{"compound": "YScN2", "space_group": "C2/m", "system": "C substituting for N (next to 2 Sc and 4 Y), 6.25% C", "method": "DFT (PBE)", "remark": "doubtful", "total spin moment ms of the cell [μ_B]": 0.450, "maximum spin magnetic moment on a single atom [μ_B]": 0.251}